DFT results

When monoclinic ScPdIn2 (110) [C2/m] (11.2 Å thick film) is calculated with HSE12, the density of states within about 0.2 eV of the Fermi energy is 0.505 states/eV per atom. We ran r2SCAN+SOC on tetragonal Au3In4Sn2 [I-4m2] (remark: doubtful) and found that its density of states within about 0.2 eV of the Fermi energy is 0.288 states/eV per atom. When the (100) surface of Nb6WRh [I4/mmm] (9.1 Å film) is calculated with r2SCAN+SOC, the density of states within about 0.2 eV of the Fermi energy is 0.935 states/eV per atom. When RhPt5 [Cmmm] is calculated with r2SCAN+SOC, the density of states within about 0.2 eV of the Fermi energy is 1.651 states/eV per atom. We ran DFT-r2SCAN on hexagonal Hf2CrB6 (10-10) [P6/mmm] (13.8 Å thick film) and found that its density of states within about 0.2 eV of the Fermi energy is 0.295 states/eV per atom, its spin polarization near the Fermi level is 16.12 % and its maximum spin magnetic moment on a single atom is 2.410 Bohr magnetons. We ran DFT-PBEsol on orthorhombic Ru3Ir (100) [Pmmn] (6.4 Å thick film) (remark: doubtful) and found that its density of states within about 0.2 eV of the Fermi energy is 1.269 states/eV per atom. We ran rVV10 on a two-dimensional crystal of tetragonal NbF4 [I4/mmm] (2L) (remark: doubtful: the average over energy may be far from the value at the Fermi level itself, and can even change the other way) and found that its density of states within about 0.2 eV of the Fermi energy is 0.569 states/eV per atom. We ran DFT-PBEsol on a thin film exposing the (100) face of Y4ScSb5 (approximately 14 Å thick, {310} in cubic notation, with lutetium replacing the outermost yttrium) and found that its density of states within about 0.2 eV of the Fermi energy is 0.186 states/eV per atom.